Computed values

Calculations on Ge2N2O (space group Cmc21, orthorhombic) with r2SCAN yield a strongest infrared line of 761 cm-1, a strongest infrared line's intensity of 1237 km/mol, a total infrared intensity of 4421 km/mol and a highest polar longitudinal frequency of 961 cm-1. With r2SCAN, we obtain for AlPt2SbZr2 (space group I-42d, tetragonal) a strongest infrared line of 183 cm-1, a strongest infrared line's intensity of 517 km/mol, a total infrared intensity of 1205 km/mol and a highest polar longitudinal frequency of 301 cm-1. With r2SCAN+U and HSE06, we obtain for Mn4O12Sr7 (space group P21/c, monoclinic) a strongest infrared line of 490 cm-1, a strongest infrared line's intensity of 1721 km/mol, a total infrared intensity of 14258 km/mol and a highest polar longitudinal frequency of 702 cm-1. With r2SCAN, we obtain for AgBiCr4O14 (space group I4) a strongest infrared line of 823 cm-1, a strongest infrared line's intensity of 8164 km/mol, a total infrared intensity of 20784 km/mol and a highest polar longitudinal frequency of 1053 cm-1.